## Ti2SbP in P63/mmc, Sb-121 Moessbauer spectrometry
r2SCAN results
isomer shift against InSb (Sb): 0.92 mm/s
quadrupole coupling (Sb): 4.03 mm/s
field gradient Vzz (Sb): -9.18 ×10²¹ V/m²
field gradient's asymmetry (Sb): 0.00

## Sc4GaC2Sb in P-6m2, Sb-121 Moessbauer spectrometry
r2SCAN results
isomer shift against InSb (Sb): -0.86 mm/s
quadrupole coupling (Sb): 15.94 mm/s
field gradient Vzz (Sb): -36.4 ×10²¹ V/m²
field gradient's asymmetry (Sb): 0.00

## Ti4Sb2N in I4/mmm, Sb-121 Moessbauer spectrometry
r2SCAN results
isomer shift against InSb (Sb): 1.98 mm/s
field gradient's asymmetry (Sb): 0.11

## Pt9Ga2Sb in P4/mmm, Sb-121 Moessbauer spectrometry
r2SCAN results
isomer shift against InSb (Sb): 0.36 mm/s
quadrupole coupling (Sb): -1.80 mm/s
field gradient Vzz (Sb): 4.11 ×10²¹ V/m²
field gradient's asymmetry (Sb): 0.00

## Ti5Al2Sb in I4/mcm, 121Sb Mössbauer spectrum
r2SCAN results
isomer shift against InSb (Sb): 2.37 mm/s
quadrupole coupling (Sb): -0.87 mm/s
field gradient Vzz (Sb): 1.98 ×10²¹ V/m²
field gradient's asymmetry (Sb): 0.16

## Ni6ZnSb in P-6m2, Sb-121 Moessbauer spectrometry
r2SCAN results
isomer shift against InSb (Sb): 3.43 mm/s
quadrupole coupling (Sb): 1.06 mm/s
field gradient Vzz (Sb): -2.42 ×10²¹ V/m²
field gradient's asymmetry (Sb): 0.32

## NbSnSb in Fmmm, 121Sb Mössbauer spectrum
r2SCAN results
isomer shift against InSb (Sb): 0.09 mm/s
quadrupole coupling (Sb): 7.87 mm/s
field gradient Vzz (Sb): -17.9 ×10²¹ V/m²
field gradient's asymmetry (Sb): 0.55

## La8GeSb3Te4 in R-3m, Sb-121 Moessbauer spectrometry
r²SCAN+rVV10 results
isomer shift against InSb (Sb): 1.19 mm/s
quadrupole coupling (Sb): -0.78 mm/s
field gradient Vzz (Sb): 1.78 ×10²¹ V/m²
field gradient's asymmetry (Sb): 0.49

## Pd3AuSb6Te2 in R-3, Sb-121 Moessbauer spectrometry
r2SCAN results
isomer shift against InSb (Sb): -1.54 mm/s
quadrupole coupling (Sb): -2.49 mm/s
field gradient Vzz (Sb): 5.67 ×10²¹ V/m²
field gradient's asymmetry (Sb): 0.93

## Ti8InSb2 in C2/m, Sb-121 Moessbauer spectrometry
r2SCAN results
isomer shift against InSb (Sb): 1.94 mm/s
quadrupole coupling (Sb): -1.80 mm/s
field gradient Vzz (Sb): 4.11 ×10²¹ V/m²
field gradient's asymmetry (Sb): 0.33

## Hf2ZnSb in P21/m, Sb-121 Moessbauer spectrometry
r2SCAN results
isomer shift against InSb (Sb): 2.43 mm/s
quadrupole coupling (Sb): 2.08 mm/s
field gradient Vzz (Sb): -4.73 ×10²¹ V/m²
field gradient's asymmetry (Sb): 0.85

## Pt9Sn2Sb in P4/mmm, Sb-121 Moessbauer spectrometry
r2SCAN results
isomer shift against InSb (Sb): 0.89 mm/s
quadrupole coupling (Sb): -0.64 mm/s
field gradient Vzz (Sb): 1.47 ×10²¹ V/m²
field gradient's asymmetry (Sb): 0.00